First-principles data

a 4-layer stack of WS2 in AbA BcB CaC AbA stacking, sites lettered from the bottom, anions in capitals, doped by two symmetric gates, carriers at 300 K, atoms held fixed, steps are vacuum above minus below, each extrapolated to the plane midway between the outermost atoms
functional: rev-vdW-DF2 with spin-orbit coupling
remark: the same calculation in r2SCAN+rVV10 missed its lab check
electrostatic potential jump at a sheet electron density of 3×10¹³ cm⁻²: -21.8 mV